Simulation summary

CdSiSe2 (P-6m2, hexagonal); DFT-LDA; lowest zone-center optical phonon frequency (negative if imaginary) 34.47 cm-1
platinum cobalt vanadium silicide Pt2CoVSi4 (Pm, monoclinic); PET-OMat-S (machine-learned potential); lowest zone-center optical phonon frequency (negative if imaginary) 85.68 cm-1